| compound | symmetry | theory | result |
|---|---|---|---|
| triclinic BaCoRuO5 | P-1, triclinic | r2SCAN+U | linear pressure coefficient of Eg -1.8 meV/GPa; theoretical bandgap volume deformation potential αV 0.14 eV; theoretical aV (lowest direct gap) -0.62 eV; normalized volume derivative of the magnetic moment, (V/M)(dM/dV) 0.28; bulk modulus B 76.5 GPa |
| tetragonal Na5CuO2S | P4/mmm, tetragonal | r2SCAN | linear pressure coefficient of Eg 63.1 meV/GPa; theoretical bandgap volume deformation potential αV -2.59 eV; theoretical aV (lowest direct gap) -2.79 eV; bulk modulus B 41.1 GPa |
| rhombohedral K2Cd(SeO3)2 | R-3m, rhombohedral | r2SCAN | linear pressure coefficient of Eg 93.0 meV/GPa; theoretical bandgap volume deformation potential αV -4.55 eV; theoretical aV (lowest direct gap) 0.03 eV; bulk modulus B 48.9 GPa |
| SrLaCuTeS2 | Cmcm | r2SCAN+rVV10 | linear pressure coefficient of Eg 21.9 meV/GPa; theoretical bandgap volume deformation potential αV -0.88 eV; theoretical aV (lowest direct gap) -0.88 eV; bulk modulus B 40.0 GPa |
| FeAl2S4 | I-42m | r2SCAN | linear pressure coefficient of Eg -5.8 meV/GPa; theoretical bandgap volume deformation potential αV 0.28 eV; theoretical aV (lowest direct gap) 0.31 eV; normalized volume derivative of the magnetic moment, (V/M)(dM/dV) 0.06; bulk modulus B 49.1 GPa |
| orthorhombic PtSnS | Pca21, orthorhombic | r2SCAN | linear pressure coefficient of Eg 22.1 meV/GPa; theoretical bandgap volume deformation potential αV -2.79 eV; theoretical aV (lowest direct gap) -0.49 eV; bulk modulus B 126 GPa |
| triclinic C18H10Cl8CuF4N2S2 | P-1, triclinic | r2SCAN+rVV10 | linear pressure coefficient of Eg -13.4 meV/GPa; theoretical bandgap volume deformation potential αV 0.17 eV; theoretical aV (lowest direct gap) 0.00 eV; bulk modulus B 12.3 GPa |
| triclinic C6H12O14P2Zn | P-1, triclinic | r2SCAN+rVV10 | linear pressure coefficient of Eg -119 meV/GPa; theoretical bandgap volume deformation potential αV 2.95 eV; theoretical aV (lowest direct gap) 2.82 eV; bulk modulus B 24.8 GPa |